Simulation summary

Crystal; Case; Theory; Remark; Quadrupole coupling C_Q of ¹⁷O [MHz]; Field-gradient asymmetry η
amorphous InGaZnO4 quenched at 3 K/ps; O atom (bonded to 1 In and 3 Zn at 1.92 to 2.36 Å), defect-free, melt-quenched sample 1; r²SCAN; "such values missed their lab check; a learned potential made the glass"; -2.36; 0.43